Computed values

With PBEsol, we obtain for a 3-atom copper nucleus on the clean TiN(100) surface (adsorbed without reacting with the surface) (remark: the same calculation in r2SCAN+rVV10 missed its lab check) an energy of the heaped or upright form less the flat-lying form of 0.07 eV.